According to MACE-MPA-0 (machine-learned potential), Ga3AlSb3As [R3m, #160] has a C44 of 22.81 GPa, a Poisson's ratio from the Hill-averaged bulk and shear moduli of 0.283, an estimated Vickers hardness (empirical correlation) of 3.897 GPa, a longitudinal wave velocity of the polycrystalline aggregate of 4.145 km/s, a polycrystalline shear wave velocity of 2.281 km/s and a θD from the mean sound velocity of 248.4 K.